BaMg2Ge2, (100) film, about 9 Å thick, with Al for the outermost Mg by HSE12 => theoretical bandgap energy 0.0 eV
CaMgS2O8 [P-3m1] by HSE06 => theoretical bandgap energy 7.9 eV